Calculated properties

formula	symmetry	case	theory	remark	surface energy [J m-2]
Hf3Zr	P-6m2	(11-20) surface, 9.6 Å film	PET-OMat-S (machine-learned potential)	-	1.8
(110)-oriented AlPt surface	P4/mmm, #123	13.7 Å film	GGA-PBE	-	0.8
(100)-oriented NiPtGeSi surface	Pmn21, #31	3.6 Å film	GGA-PBE	doubtful: it includes the strain energy of another functional's geometry	1.1
(11-20)-oriented niobium(II) sulfide surface	P-6m2, #187	4.9 Å film	PET-OMat-S (machine-learned potential)	-	1.0
lithium-intercalated graphite (LiC6)	-	(10-10) face, 14.9 Å film	PET-OMat-S (machine-learned potential)	-	3.8
Ti2Cd	I4/mmm	(110) surface, 4.1 Å film	PET-OMat-S (machine-learned potential)	-	1.4
Hf4C3N	R-3m	(11-20) surface, 6.5 Å film	PET-OMat-S (machine-learned potential)	-	3.1
(001)-oriented SnAuCu surface	I4/mmm, #139	12.8 Å film	r2SCAN meta-GGA	doubtful: it includes the strain energy of another functional's geometry	0.7